DFT results

HSE06 on r²SCAN geometries run on a-InGaZnO (In:Ga:Zn = 1:1:4), O atom (bonded to 1 In, 1 Ga and 2 Zn; 2.97 Å from the defect) at an O vacancy holding one H (charge +1; as H on metal; the missing O was bonded to 1 In and 2 Zn; nearest metals Zn at 1.8 Å, In at 2.0 Å, Zn at 3.0 Å, Zn at 3.1 Å and Ga at 3.1 Å) (remark: such values missed their lab check; a learned potential made the glass; the sign means little, as η is near 1) finished: quadrupole coupling C_Q of ¹⁷O = 1.85 MHz